DFT results

| Crystal | Space group | Theory | Formation energy [eV/atom] |
|---|---|---|---|
| Sc2Pt9Sb | P4/mmm | DFT (r2SCAN) | -0.8 |
| Cs2PbNb6Br18 | R-3 | r2SCAN+rVV10 | -1.3 |